β-Ga2O3, oxygen monovacancy (V_O), threefold-coordinated O site (two tetrahedral Ga neighbors), +2 charge state; DFT-PBEsol (remark: a lower structure may have been missed; this charge state may not be the stable one); minimum vacancy-to-gallium distance d_min: 2.16 angstrom; Ga-to-vacancy distance d(Ga–vac) for the 2nd–3rd closest Ga atoms: 2.64 angstrom